First-principles data

Calculations on STGS (P321) with Meep, on r2SCAN with the gap of HSE06 yield a polarization extinction ratio (PER) of the wire grid at 193 nm of 6.4 dB and a wire-grid polarizer transmittance at 193 nm of 67 %. With r2SCAN+rVV10, we obtain for the (31-1) surface of La4Cu2O (C2/m) a vacuum work function of 2.9 eV. Calculations on Fe2O5Te (P2_1/c) with r2SCAN+U yield a bulk elastic modulus of 102 GPa. With Boltzmann equation in r2SCAN, we obtain for GdAlO3 perovskite (Pnma) a ratio of coherence conductivity κc to total lattice thermal conductivity κL at 300 K (BTE with the r2SCAN functional) of 6.55 % and an average phonon linewidth-to-frequency ratio at 300 K from the Boltzmann transport equation with r2SCAN of 1.77 %.